Within HSE12s, Ga$_2$Sr$_2$BaSi$_2$(100) (Immm) (d$_{slab}$ = 10.4 Å) is found to have a work function φ of 3.16 eV.